Calculated properties

compound	space group	method	formation energy [eV per atom]
NbScTi₆	P6̄m2	MACE-MPA-0 (machine-learned potential)	0.05